DFT results

We ran r2SCAN+SOC on WGeSi (I4mm) and found that its density of states within about 0.4 eV of the Fermi energy is 0.159 states/eV per atom.